Sc4InB2N7 (Cm, no. 8) was studied in PET-OMAD-S (machine-learned potential), where its energy of formation equals -1.10 eV/atom.
Within PET-OMat-S (machine-learned potential), magnesium tin sulfide (Mg2SnS3) (P-3m1, no. 164) is found to have an energy of formation of -1.04 eV/atom.
intermetallic Au9HgSn2 (C2, no. 5) was studied in r2SCAN meta-GGA, where its energy of formation equals 0.01 eV/atom.
Within revPBE, BaTeO4 (I41/a, no. 88) (remark: doubtful: it includes the strain energy of another functional's geometry) is found to have an energy of formation of -1.59 eV/atom.
ordered HfSTe0.75Se0.25 (P1, no. 1) was studied in PBE+D3(BJ) (remark: doubtful: it relaxed to a cell whose proportions differ from the given one's by over 8%), where its energy of formation equals -1.31 eV/atom.
lanthanum lutetium scandium oxide (LaLu5Sc2O12) (Cm, no. 8) was studied in MACE-MPA-0+D3(BJ) (machine-learned potential), where its energy of formation equals -3.80 eV/atom.
As measured, GeSe2 (phase not stated) has a formation enthalpy of -93.2 kJ/mol (single crystal, 298.15 K, mean of two discrepant calorimetric methods, uncertainty 12 kJ/mol, fluorine combustion). Within DFT (PBE), GeSe2 (Fdd2, no. 43) is found to have an energy of formation of -0.26 eV/atom.
hafnium zirconium niobium oxide (Hf2ZrNbO8) (C222, no. 21) was studied in DFT-LDA, where its energy of formation equals -3.62 eV/atom.
In the lab, PbSeO3 (P21/m) shows a formation enthalpy of -127.3 kcal/mol (298 K). PbSeO3 (P21/m, no. 11) was studied in DFT-LDA (remark: doubtful: it includes the strain energy of another functional's geometry), where its energy of formation equals -1.09 eV/atom.
Within SevenNet-0 (machine-learned potential), AuAsO3 (C2/c, no. 15) is found to have an energy of formation of -0.73 eV/atom.
Within PBE+D3(BJ), SnGeBi4Se8 (Cm) is found to have an energy of formation of -0.37 eV/atom.
Within optB88-vdW, ScAl3N4 (Cm) (remark: doubtful: it includes the strain energy of another functional's geometry) is found to have an energy of formation of -1.82 eV/atom.
VW2Ge2Si4 (Fmmm) was studied in PET-MAD-S 1.6 (machine-learned potential), where its energy of formation equals -0.20 eV/atom.
SbP (Aem2, no. 39) was studied in PBE+D3(BJ), where its energy of formation equals 0.21 eV/atom.
Measurements on NiSi (Pnma) find a formation enthalpy of -21.41 kcal/mol (298 K). MnP-type NiSi (Pnma, no. 62) was studied in DFT (PBEsol) (remark: doubtful: it includes the strain energy of another functional's geometry), where its energy of formation equals -0.57 eV/atom.
tantalum niobium carbide (Ta2NbC3) (Immm, no. 71) was studied in DFT (PBE), where its energy of formation equals -0.64 eV/atom.
When Bi2Se3 (R-3m) is measured, the formation enthalpy is -145.5 kJ/mol (298.15 K). Within r2SCAN meta-GGA, bismuth selenide (Bi2Se3) (Pnma, no. 62) (remark: doubtful: it includes the strain energy of another functional's geometry) is found to have an energy of formation of -0.39 eV/atom.
Within r2SCAN meta-GGA, SnSi4GeC6 (Cm, no. 8) is found to have an energy of formation of 0.01 eV/atom.
Within PET-OMAD-S (machine-learned potential), Cs6YSc2As3Se3 (P-62m, no. 189) is found to have an energy of formation of -0.65 eV/atom.
barium niobium manganese arsenide (BaNbMnAs2) (I-4m2, no. 119) was studied in PET-OMat-S (machine-learned potential), where its energy of formation equals -0.66 eV/atom.
In the lab, Cu3Sn (Pmmn) shows a formation enthalpy of -32.8 kJ/mol (orthorhombic Cu3Ti type). epsilon-Cu3Sn (Pmmn, no. 59) was studied in PET-MAD-S 1.6 (machine-learned potential), where its energy of formation equals 0.03 eV/atom.
Within DFT-LDA, YCl (R-3m) (remark: doubtful: it includes the strain energy of another functional's geometry) is found to have an energy of formation of -1.62 eV/atom.
Al2Ga4PN5 (P1) was studied in r2SCAN meta-GGA (remark: doubtful: it includes the strain energy of another functional's geometry), where its energy of formation equals -0.72 eV/atom.
ordered WSe1.5S0.5 (Cm, no. 8) was studied in PBE+D3(BJ), where its energy of formation equals -0.66 eV/atom.